crystal	functional	rms radius [nm]
GaP doped with beryllium to a concentration of 1×10¹⁵ cm⁻³ at a strain of +0.5%	effective-mass theory with HSE06 parameters	2.46